At the PET-OMat-S (machine-learned potential) level, a Te_P center in rock-salt YP (Fm-3m, cubic) (1/16 substitution) shows a substitutional energy of 0.30 eV.

According to DFT-r2SCAN, La2Rh2In (P4/mbm) has a density of electronic states g(E) within roughly 0.4 eV on either side of the Fermi level of 0.597 states/eV per atom.

At the optB88-vdW level, a C_Ga center in hexagonal GaS (x_C = 25%) shows a theoretical electronic gap between occupied and empty levels of 0.000 eV.

According to DFT-PBEsol, RhPdNiAl (F-43m, cubic) has a compression modulus of 207 GPa.